Calculated properties

Within r2SCAN+rVV10, trigonal Ti3O(0001)/L12 TmIn3(110) is found to have a work of separation of 2.69 J/m², a shortest distance across of 2.75 Å and a contact potential of 0.52 eV.
Within r2SCAN+rVV10, hexagonal CuAlO2(11-20)/HfO2(011) [Pbca] is found to have a work of separation of 2.03 J/m², a shortest distance across of 1.77 Å and an interface dipole of -0.32 eV.
R-3m Sb2Te2Se(0001) on P41212 SiO2(001) was studied in r2SCAN+rVV10, where its work of separation equals 0.70 J/m², its shortest distance across equals 2.36 Å and its interface dipole equals -2.72 eV.
Within r2SCAN+rVV10, orthorhombic CuTe(001)/hexagonal Ta4AlC3(0001) is found to have a work of separation of 1.61 J/m², a shortest distance across of 2.84 Å and a contact potential of -0.28 eV.
Within r2SCAN+rVV10, tetragonal MgF2(110)/cubic Ag2MoO4(110) is found to have a work of separation of 0.56 J/m², a shortest distance across of 2.01 Å and an interface dipole of 0.21 eV.
B3 AlSb(110)/orthorhombic Si2CN4(100) was studied in r2SCAN+rVV10, where its work of separation equals 0.97 J/m², its shortest distance across equals 1.85 Å and its interface dipole equals -1.02 eV.
Within r2SCAN+rVV10, Ca(001) on Ti-ended Ti3AlC2(0001) (312 MAX structure) is found to have a work of separation of 1.99 J/m², a work of adhesion (at most twice the metal's surface energy) of 1.10 J/m², a contact angle of 0 degrees and a spacing of 2.92 Å.
Fm-3m NiSi2(110) on Ia-3 Lu2O3(110) was studied in r2SCAN+rVV10 (remark: this method failed a lab check: work of separation), where its work of separation equals 1.61 J/m².